According to PET-OMAD-S (machine-learned potential), Ge$_{3}$Ta$_{4}$V (I4/mcm) has a volume of 15.6 Å³/atom. At the DFT (r2SCAN) level, Al$_{8}$GaN$_{10}$Sc (C2/m) shows an energy of formation of -1.41 eV/atom. At the r2SCAN+rVV10 level, the (0001) surface plane of hexagonal niobium disilicide (d$_{slab}$ = 11.0 Å) shows a density of states within about 0.2 eV of the Fermi level of 0.712 states/eV per atom. At the PBE0 level, P$_{3}$Sr$_{2}$Zn$_{2}$ (P$\bar{1}$) shows a calculated widest gap near the Fermi level of 1.444 eV and a calculated gap between filled and empty levels of 1.444 eV. At the DFT (PBEsol) level, the $\mathrm{S_{C}}$ defect (site 2 of 2) in C$_{3}$Hf$_{8}$N$_{2}$ (C2/m) (1 out of 6) shows a substitution energy of 0.45 eV. At the DFT (PBEsol) level, the neutral $\mathrm{V_{Pt}}$ defect (next to 1 Hf and 11 Pt) in HfPt$_{8}$ (I4/mmm) (27 atoms per supercell) shows a density of states within about 0.4 eV of the Fermi level of 0.846 states/eV per atom. According to PET-OMat-S (machine-learned potential), CoCuSe$_{4}$Sn (Imma) has a volume of 21.3 Å³/atom. At the MACE-MPA-0+D3(BJ) (machine-learned potential) level, triclinic Re$_2$S$_3$Se (P-1) shows a lowest optical phonon at the zone centre (negative if imaginary) of 98.79 cm⁻¹.